First-principles data

According to PBEsol, Y replacing Ba (YBa) in BaCrS₂ [P4/nmm, #129] (1/8 substitution) (remark: doubtful: it includes the strain energy of another functional's geometry) has a substitution energy of 1.05 eV.

At the r²SCAN level, a neutral La interstitial in La3Pt2Cu2Ge4 [Immm] (33-atom cell) shows a D(E) averaged from about 0.4 eV below to about 0.4 eV above E_F of 0.496 states/eV per atom.